First-principles data

tetragonal ZrO2 (P42/nmc), εxx = εyy = -1% referred to the polar phase's (101) plane, this phase's own lowest-energy orientation by r2SCAN+rVV10 => effective coordination of Zr atoms 6.7, mean bond distance of Zr to its bonded neighbours 2.150 Å, effective coordination of O atoms 3.3, mean bond distance of O to its bonded neighbours 2.150 Å
tetragonal (P42/nmc) ZrO2 with N on 3.12% of the anion sites and compensating vacancies on 1.56% of the O sites, clamped to the polar phase's (001) plane at -2% biaxial strain, in its own lowest orientation, Zr32O61N2 cell by r2SCAN+rVV10 => effective coordination of Zr atoms 6.7, mean bond distance of Zr to its bonded neighbours 2.153 Å, effective coordination of O atoms 3.4, mean bond distance of O to its bonded neighbours 2.152 Å, effective coordination of N atoms 3.8, mean bond distance of N to its bonded neighbours 2.164 Å
ferroelectric orthorhombic (Pca2_1) ZrO2 with 3.12% uncompensated oxygen vacancies (per O site), epitaxial (111) film, in-plane biaxial strain of -2%, Zr32O62 supercell by r2SCAN+rVV10 => effective coordination of Zr atoms 6.5, mean bond distance of Zr to its bonded neighbours 2.130 Å, effective coordination of O atoms 3.4, mean bond distance of O to its bonded neighbours 2.128 Å
perovskite SrZrO3, stress-free, space group Pnma by r2SCAN+rVV10 (remark: not checked against measurements) => Zr-site ECoN 6, largest zirconium shift from the ideal position 0.00 Å, largest oxygen shift from the ideal position 0.45 Å